Within r²SCAN+rVV10, a shorted metal-ferroelectric-metal structure of Pca2_1 Hf0.5Zr0.5O2(001) with Rh(111) as top and bottom electrodes (8 cation planes thick, ordered alloy, fcc Rh strained to fit the film, abrupt single-domain model, polarization counted from cubic fluorite, at the interface that the polarization points away from) (remark: not checked against measurements; the electrode is strained by up to 5.4%) is found to have an areal density of contacts between hafnium in the film and rhodium in the electrode of 11.4 per nm², a shortest contact distance between film Hf and electrode Rh atoms of 3.03 Å and an interatomic distance averaged over Hf(film)···Rh(electrode) contacts of 3.45 Å.